Calculated properties

formula	case	method	net atomic charge of tungsten from intrinsic atomic orbitals [e]	mean IAO partial charge on the F ligands [e]	mean intrinsic atomic orbital (IAO) charge per oxo group [e]	IAO charge on the hydroxide ligand [e]	charge of the most positive hydrogen atom in the intrinsic atomic orbital basis [e]	W spin population
WO2F3(OH)³⁻ (aq)	spin doublet, distorted octahedral coordination	ωB97M-V/SMD//B3LYP-D4 with no outer waters	1.89	-0.74	-1.03	-0.61	0.366	0.85